Calculated properties

formula  symmetry  functional  result
Hf2Ga2Al3  C2/m  r²SCAN  number of 5d electrons per hafnium atom in filled states 3.3; EF-referenced center of mass of the occupied Hf 5d partial DOS -2.35 eV; number of 4s electrons per gallium atom in filled states 1.0; EF-referenced center of mass of the occupied Ga 4s partial DOS -7.43 eV; number of 4p electrons per gallium atom in filled states 2.4; EF-referenced center of mass of the occupied Ga 4p partial DOS -3.63 eV
Fr3Be2F8  R-3m  r²SCAN  total ms (with SOC) 0.90 μB per formula unit
CsLaMnCl6  P312, No. 149  HSE06  calculated min. direct gap 5.33 eV
Ti2Fe3Al  P4/mmm, No. 123  r²SCAN  imaginary part of the interband dielectric function at 0.5 eV 14; imaginary part of the interband dielectric function at 0.75 eV 12; imaginary part of the interband dielectric function at 1 eV 6.6; imaginary part of the interband dielectric function at 1.25 eV 12; imaginary part of the interband dielectric function at 1.5 eV 21; imaginary part of the interband dielectric function at 2 eV 27